{"formula": "(11-20) IrBaSbO₆ surface", "sg": "P312", "case": "slab thickness = 5.3 Å", "xc": "GAM", "net magnetic moment [μB per atom]": 0.00}
{"formula": "GdLuTi₄Ir₄ intermetallic", "sg": "Cmmm", "xc": "PBEsol", "mean distance from Lu to its 16 nearest neighbours [Å]": 3.303}
{"formula": "InCuSTe", "sg": "Cc", "case": "Br_{Te}, 1 out of 8", "xc": "PET-OMat-S (machine-learned potential)", "substitution energy [eV]": -0.06}
{"formula": "Pd5Ni2", "sg": "I4/mmm", "case": "(100) surface, 4.0 Å film", "xc": "PBEsol", "surface energy [J/m²]": 2.11}
{"formula": "Sr₂NiCu intermetallic", "sg": "P6₃/mmc", "case": "(10-10) slab, slab thickness = 3.6 Å", "xc": "r2SCAN", "calculated band gap [eV]": 0.00}
{"formula": "(100) CuBa₂Ge₂O₇ surface", "sg": "P-42₁m", "case": "slab thickness = 4.2 Å", "xc": "HSE06", "ionization potential [eV]": 5.97}
{"formula": "(110) AgAsO₃ surface", "sg": "C2/m", "case": "slab thickness = 16.3 Å", "xc": "PBEsol", "ionization potential [eV]": 6.13}
{"formula": "In₈Te₂Se₃S₃", "sg": "Pm", "case": "neutral Se_{S} (site 2 of 3), simulation box of 32 atoms", "xc": "DD-r2SCANH", "calculated widest gap near the Fermi level [eV]": 1.598, "calculated gap between filled and empty levels [eV]": 1.598}
{"formula": "(010) Sc₆Ge₂PTe₃ surface", "sg": "C2/m", "case": "slab thickness = 5.9 Å", "xc": "r2SCAN", "mean distance to the nearest neighbour [Å]": 2.711, "distance between the film's outermost nuclei [Å]": 4.302, "shortest distance between two atoms [Å]": 2.558}
{"formula": "Fr2PoCl4Br2", "sg": "I4/mmm", "xc": "HSE12", "mean electron effective mass [electron masses]": 0.65}
{"formula": "Ti₃In₂ intermetallic", "sg": "R-3m", "case": "(10-11) slab, slab thickness = 3.9 Å", "xc": "r2SCAN", "work function [eV]": 4.15}
{"formula": "(100) Ag₂MgSiTe₄ surface", "sg": "I-42m", "case": "slab thickness = 12.6 Å", "xc": "HSE06", "mean distance to the nearest neighbour [Å]": 2.591, "distance between the film's outermost nuclei [Å]": 12.78, "shortest distance between two atoms [Å]": 2.440}
{"formula": "ZrSrPI", "sg": "R3m", "xc": "PBEsol", "density of states within about 0.2 eV of the Fermi level [states/eV per atom]": 0.451, "mean Fermi velocity [10⁵ m/s]": 1.967}
{"formula": "SnZnCSe", "sg": "I2₁2₁2₁", "xc": "PET-OMat-S (machine-learned potential)", "bulk modulus [GPa]": 72}
{"formula": "HfGeO4", "sg": "P4/nbm", "case": "Y substituting for Hf, 1 in 8", "xc": "HSE06", "calculated widest gap near the Fermi level [eV]": 5.595, "calculated gap between filled and empty levels [eV]": 0.000, "net spin moment of the cell [μB]": 1, "largest spin moment on one atom [μB]": 0.050}
{"formula": "Nb₄Mo₅ intermetallic", "sg": "P-3m1", "case": "neutral V_{Mo} (next to 8 Nb), simulation box of 36 atoms", "xc": "PBEsol", "density of states within about 0.4 eV of the Fermi level [states/eV per atom]": 0.624}